First-principles data

W on Ga's site near the interface of amorphous SiO2 on amorphous InGaZnO4, 0.3 Å into the amorphous InGaZnO4 from interface 1 by HISS (remark: one site in one model) → +3/+2 CTL referenced to the VBM of amorphous InGaZnO4 2.24 eV